DFT results

We ran PET-OMat-S (machine-learned potential) on Ni2AuIn2 [P3m1] and found that its isotropic shear modulus μ (Hill approximation) is 32.73 GPa, its modulus of elasticity (Hill average) is 88.95 GPa, its single-crystal elastic constant C11 is 146.4 GPa, its single-crystal elastic constant C12 is 97.09 GPa, its single-crystal elastic constant C13 is 64.69 GPa and its single-crystal elastic constant C33 is 200.0 GPa.
When FeNi2Ag [R-3m] is calculated with EAM (force field), the isotropic shear modulus μ (Hill approximation) is 35.01 GPa, the modulus of elasticity (Hill average) is 96.09 GPa, the single-crystal elastic constant C11 is 180.7 GPa, the single-crystal elastic constant C12 is 99.04 GPa, the single-crystal elastic constant C13 is 83.97 GPa and the single-crystal elastic constant C33 is 237.1 GPa.
When SrMgAu2Si2 [P-3m1] is calculated with PET-OMat-S (machine-learned potential), the isotropic shear modulus μ (Hill approximation) is 32.56 GPa, the modulus of elasticity (Hill average) is 84.64 GPa, the single-crystal elastic constant C11 is 147.0 GPa, the single-crystal elastic constant C12 is 58.12 GPa, the single-crystal elastic constant C13 is 42.72 GPa and the single-crystal elastic constant C33 is 83.60 GPa.
When SrTiSb [I4/mmm] is calculated with MACE-MPA-0 (machine-learned potential), the isotropic shear modulus μ (Hill approximation) is 26.37 GPa, the modulus of elasticity (Hill average) is 64.63 GPa, the single-crystal elastic constant C11 is 75.97 GPa, the single-crystal elastic constant C12 is 34.80 GPa, the single-crystal elastic constant C13 is 24.25 GPa and the single-crystal elastic constant C33 is 48.12 GPa.
We ran PET-OMat-S (machine-learned potential) on Nb2In [I4/mmm] and found that its isotropic shear modulus μ (Hill approximation) is 59.88 GPa, its modulus of elasticity (Hill average) is 155.1 GPa, its single-crystal elastic constant C11 is 193.4 GPa, its single-crystal elastic constant C12 is 135.7 GPa, its single-crystal elastic constant C13 is 80.86 GPa and its single-crystal elastic constant C33 is 170.1 GPa.
We ran DFT-r2SCAN on Al3GaP2As2 [Pmm2] and found that its isotropic shear modulus μ (Hill approximation) is 49.47 GPa, its modulus of elasticity (Hill average) is 123.8 GPa, its VRH Poisson's ratio is 0.251, its estimated Vickers hardness (empirical correlation) is 7.470 GPa and its longitudinal sound velocity vl (polycrystalline) is 6.536 km s⁻¹.
We ran SevenNet-l3i5 (machine-learned potential) on BaSrGa4O8 [F-43m] and found that its isotropic shear modulus μ (Hill approximation) is 14.50 GPa, its modulus of elasticity (Hill average) is 41.92 GPa, its frequency of the highest optical mode at Γ in the computed cell is 672.2 cm⁻¹ and its VRH Poisson's ratio is 0.446.
When Al4NP2As [Cm] is calculated with MACE-MPA-0 (machine-learned potential), the isotropic shear modulus μ (Hill approximation) is 41.31 GPa, the modulus of elasticity (Hill average) is 108.8 GPa, the VRH Poisson's ratio is 0.317, the estimated Vickers hardness (empirical correlation) is 6.238 GPa, the longitudinal sound velocity vl (polycrystalline) is 7.233 km s⁻¹ and the transverse sound velocity vt of the polycrystalline aggregate is 3.746 km s⁻¹.